At the PBEsol (partly with r²SCAN force constants) + T-matrix and Boltzmann transport level, erbium substituting for silicon in 4H-SiC (P6$_3$mc) (4H polytype, quasi-cubic (k) Si site, charge -1, no free-carrier scattering, averaged over directions) (remark: the same calculation in r2SCAN missed its lab check on dopants that give free carriers; the defect's scattering is probably a little low; rough, as it's largely extrapolated to long waves; from a small supercell, whose images affect the defect strongly) shows a lattice thermal conductivity κ$_L$ (300 K, 1e21 defects/cm³) of 34.9 W/m·K.